We ran derived from r2SCAN and from AFQMC on cohesion (with the RPA's size correction) on dolomite-type BaTi(BO3)2 (space group R-3) and found that its AFQMC cohesive energy density is 0.5436 eV/Å³.
When In₂VTe₄ (space group P-3m1, trigonal) is calculated with r2SCAN+DMFT at 600 K with a fixed double counting, the magnetic-ion share of the DMFT DOS at the gap edge where that share is smaller (0 if gapless or if a wide band sets the gap) is 16 %.
When D019 Fe₃Ge(11-20) is calculated with DFT (r2SCAN), the WF is 4.2 eV.
When La₂PbH₂ (space group I4/mmm, tetragonal) is calculated with the RPA on the volume (on r2SCAN's orbitals), the RPA equilibrium volume is 20.31 Å³/atom.